ThOHF (space group R-3m) was studied in SevenNet-0+D3(BJ) (machine-learned potential), where its average volume per atom equals 13.3 Å^3/atom. Within hybrid DFT (HSE06), Ba4PtP (space group P2/m) (+1% biaxial strain in the (010) plane) is found to have an average volume per atom of 49.6 Å^3/atom.